Computed values

1. Al₃BN₃P in Amm2: HSE06 hybrid DFT calculated smallest direct gap 1.652 eV
2. AuC₂GaTi₄ in P6̄m2: HSE06 hybrid DFT formation energy -0.8 eV per atom
3. PdV₄Zn in P4/mmm: r2SCAN meta-GGA density 7.627 g/cm³, mean distance to the nearest neighbour 2.574 Å, lattice constant a 2.574 Å, lattice constant c 12.35 Å, mean distance from the Pd site to its 12 nearest neighbours 2.677 Å
4. Be₂CdS₂Se in C222: DFT (PBEsol) formation energy -0.6 eV per atom
5. KCe2FeO6 in R-3: r2SCAN meta-GGA lowest optical phonon at the zone centre (negative if imaginary) 78.05 cm⁻¹
6. AgAuCa in Imma: HSE06 hybrid DFT calculated band gap 0.0 eV
7. AuNi₂Zn in Cmmm: LAK (remark: doubtful: it includes the strain energy of another functional's geometry) formation energy 0.0 eV per atom
8. NiPt5Fe2 in I4/mmm, -3.6% biaxial strain in the (001) plane, other dimensions held: r2SCAN+rVV10 density of states within about 0.2 eV of the Fermi level 0.661 states/eV per atom, spin polarisation near the Fermi level -42.19 %, largest spin moment on one atom 3.409 μB, energy relative to the unstrained cell 70.04 meV/atom, mean in-plane stress, positive in tension -24.46 GPa
9. Ca2PtH4 in I4/mmm: r2SCAN meta-GGA hole mass (harmonic mean over directions) 0.336 m_e
10. Sn₃Zn₇ in C2/m: r2SCAN meta-GGA (remark: doubtful: it relaxed to a cell whose proportions differ from the given one's by over 8%) volume 19 Å³ per atom
11. chalcopyrite BCuS₂, -0.5% uniaxial strain along [110]: DFT-LDA energy relative to the unstrained cell 0.253 meV/atom, uniaxial stress, positive in tension -1.059 GPa
12. ordered BeSn₀.₅Si₀.₅P₂ in I4̄: DFT (PBEsol) electron effective mass 0.32 electron masses
13. Br₂Cl₄K₂Mn in I4/mmm, -1.2% biaxial strain in the (001) plane: MACE-MPA-0 (machine-learned potential) (remark: without LO-TO splitting) highest zone-center phonon 326 cm⁻¹
14. GaBiSe in P21/m: HSE06+D3(BJ) volume 28 Å³ per atom
15. NaCl-type MgTe: GW (G0W0@HSE06) calculated band gap 1.5 eV; vs expt.: MgTe (phase not stated): band gap 3.49 eV
16. BaMg3O4 in Cmmm: DFT (PBEsol) electron effective mass 0.29 electron masses
17. ordered In₀.₅Ga₀.₅Se₀.₇₅Te₀.₂₅ in Cm, -1% biaxial strain in the (100) plane: SOGGA11-X calculated smallest direct gap 2.865 eV
18. NbVW₂ in Fm3̄m: DFT-LDA volume 15 Å³ per atom
19. PdSbZr₆ in Pm3̄: WC density of states within about 0.2 eV of the Fermi level 0.859 states/eV per atom
20. H₆IrNaSn in P3m1, on the lattice of NaPbIrH6: r2SCAN meta-GGA mean distance to the nearest neighbour 1.850 Å, mean distance from the Sn site to its 15 nearest neighbours 2.776 Å
21. Pd₂Ta in Immm, +3.6% biaxial strain in the (001) plane: DFT (PBEsol) lowest optical phonon at the zone centre (negative if imaginary) 101.1 cm⁻¹
22. CsKLi2Te2 in P4mm: HSE06 hybrid DFT calculated band gap 2.9 eV
23. Al5As4Sb in I-4m2: DFT (PBEsol) shear modulus (Hill average) 36.72 GPa, Young's modulus (Hill average) 93.29 GPa, elastic constant C11 124.3 GPa, elastic constant C12 28.30 GPa, elastic constant C13 51.08 GPa
24. ordered Cd₀.₇₅Zn₀.₂₅S₀.₇₅Te₀.₂₅ in P3m1, +3% biaxial strain in the (0001) plane, other dimensions held: BEEF-vdW (remark: without LO-TO splitting) highest zone-center phonon 285 cm⁻¹
25. ordered Cs₁.₅Rb₀.₅LiP in Pm, +1.5% uniaxial strain along [100]: DFT (PBEsol) volume 33 Å³ per atom
26. SeTe₂ in R3m: r2SCAN+D3(BJ) lowest optical phonon at the zone centre (negative if imaginary) 79.38 cm⁻¹, mean lattice thermal conductivity at 300 K 2.193 W/(m K), lattice thermal conductivity across the c axis at 300 K 2.872 W/(m K), lattice thermal conductivity along the c axis at 300 K 0.836 W/(m K), mean lattice thermal conductivity at 300 K with a single isotope of each element 2.204 W/(m K)
27. AgCu in Pmma: DFT (PBEsol) lowest optical phonon at the zone centre (negative if imaginary) 76.05 cm⁻¹, electron-phonon coupling constant λ 0.195, electrons' mean free path at 300 K 28.95 nm
28. HfZr2Rh6Ga3 in Immm, at 2.5 GPa: SevenNet-0 (machine-learned potential) volume 16 Å³ per atom
29. anatase (O₂Ti), +1.5% shear strain between [100] and [001]: DFT (PBEsol) energy relative to the unstrained cell 0.372 meV/atom, shear stress 0.702 GPa
30. YZn₂ in P6̄2m: SevenNet-0 (machine-learned potential) bulk modulus 66 GPa
31. ordered Cs₀.₅K₀.₂₅Rb₀.₂₅CaSb in I4mm, -1.5% uniaxial strain along [100]: AK13 mean electronic relative permittivity 4.788, long-wavelength refractive index (mean over directions) 2.188
32. Ca2SiGe3O10 in P-1: r2SCAN+rVV10 formation energy -2.5 eV per atom